Simulation summary

trigonal MoNi15Si24 [P3m1]; DFT (r2SCAN); net moment: 0.00 μB per atom
Ba2Mg15Al2 [C2/m]; r2SCAN+rVV10; net moment: 0.00 μB per atom
orthorhombic Ni3Pt [Pmmm]; DFT (r2SCAN); net moment: 0.70 μB per atom [observed: Ni0.75Pt0.25 (alloy): saturation moment per atom 0.44 μB]
tetragonal Ba2O [P4/nmm]; DFT (r2SCAN); net moment: 0.00 μB per atom
tetragonal CaCd15Zn16Se32 [I-4m2]; HSEsol; net moment: 0.00 μB per atom
tetragonal Ag16InGa7B8Se32 [I-4]; hybrid DFT (HSE06); net moment: 0.00 μB per atom
rhombohedral TaVC2 [R-3m]; DFT (r2SCAN); net moment: 0.00 μB per atom
tetragonal TiZnAl2 [P4/mmm]; r2SCAN+rVV10; net moment: 0.00 μB per atom
Sr2Au2Hg [P4/mbm]; r2SCAN+rVV10; net moment: 0.00 μB per atom
K5(CN2)3 [Im-3m]; DFT (r2SCAN) (remark: the magnetic order is undecided); net moment: 0.07 μB per atom
Cu8As [I4/mmm]; DFT (r2SCAN); net moment: 0.00 μB per atom
orthorhombic Tb2PtCu [Pmc21]; DFT (r2SCAN) (remark: 4f moments left out); net moment: 0.00 μB per atom
LiBa7W8O32 [I-4]; DFT (r2SCAN) (remark: the magnetic order is undecided); net moment: 0.02 μB per atom
bixbyite Dy2O3; DFT (r2SCAN) (remark: 4f moments left out); net moment: 0.00 μB per atom
MgMo2O2(PO4)2 [P1]; r2SCAN+U; net moment: 0.00 μB per atom
orthorhombic Li9Mg3Zn2 [Immm]; r2SCAN+rVV10; net moment: 0.00 μB per atom
monoclinic BeNi7Al16O32 [Cm]; r2SCAN+U; net moment: 0.04 μB per atom
CuVO4 [Imma]; r2SCAN+U+rVV10; net moment: 0.00 μB per atom
rhombohedral Bi3GeS6 [R-3]; HSEsol; net moment: 0.00 μB per atom
triclinic Ca7V3N9 [P-1]; DFT (r2SCAN); net moment: 0.00 μB per atom
DyNi3As2 [C2/m]; DFT (r2SCAN) (remark: 4f moments left out); net moment: 0.00 μB per atom
In4PbBi4 [I4/m]; r2SCAN+rVV10; net moment: 0.00 μB per atom
monoclinic Zr9SnO20 [C2/m]; DFT (r2SCAN); net moment: 0.00 μB per atom
cubic Sc3MgIr4 [Im-3m]; DFT (r2SCAN); net moment: 0.00 μB per atom